[r2SCAN+rVV10] Ge2Bi2Se5 (P-3m1, No. 164), sheet, 2 layers thick: electron affinity (EA) = 4.80 eV
[r²SCAN] lead dioxide, (010) film, thickness of about 15 Å, with substitution of the outermost O by S: mean density of states in a window of roughly ±0.2 eV centred on EF = 0.110 states/eV per atom
[Stillinger-Weber (force field)] Zn3Cd5S8 (Pm, No. 6): average volume per atom = 22.8 A^3/atom
[CAM-B3LYP] SnSi7Ge8 (Amm2, No. 38): computed width of the largest electronic gap close to EF = 3.622 eV, computed ε(lowest unoccupied) − ε(highest occupied) = 3.622 eV
[r2SCAN+SOC] Ti3Cr2Si3 (P6_3/mcm, No. 193), Hf-on-Ti substitution (Hf(Ti)), 1 out of 12: mean density of states in a window of roughly ±0.4 eV centred on EF = 0.685 states/eV per atom
[HSE03] LaCo2Ga5 (0 1 0) surface (Immm, No. 71), 10.2-Å-thick slab: work function Φ = 3.92 eV
[HSEsol+SOC] Cs2GeF2Cl4 (I4/mmm), (100) surface, 3.5 Å film: electron affinity (EA) = 2.37 eV
[PBEsol] Ti2PtNi2 (P4/mbm, No. 127): bulk modulus = 205 GPa
[WC] NaTlO2 (1 0 1) surface (I4_1/amd, No. 141), 8.5-Å-thick slab: electron affinity (EA) = 3.36 eV
[rVV10] Hf4SSe6Te (Cm, No. 8), sheet, layer count 1: E_form = -1.16 eV per atom
[PBEsol] LaCo2B2 (I4/mmm): mean density of states in a window of roughly ±0.2 eV centred on EF = 0.439 states/eV per atom
[r²SCAN] K3Ta2PbO9 (P-3m1, No. 164), neutral K-site vacancy (V(K)) (site 2 of 2), supercell size: 30 atoms: mean outward displacement of first-shell atoms from the defect site = 0.019 Å, maximum host-atom displacement = 0.080 Å
[r²SCAN] NbMo3S8, neutral Mo-site vacancy (V(Mo)) (site 3 of 3) in a sheet, relative to the pure elements, supercell of 36 atoms: formation energy E_f = 6.85 eV
[AM05] ZrMo2SiC4 (11-20) surface (P3m1, No. 156), 6.8-Å-thick slab: work function Φ = 3.79 eV
[PBEsol] UBi2O6 (P-3m1), (11-20) surface, 3.9 Å film: electron affinity (EA) = 4.02 eV
[r²SCAN] Ca5Ir3O12 (P-62m), Hf substituting for Ir, 1 in 6 (remark: doubtful: two programs disagree under PBEsol): substitution energy = -7.98 eV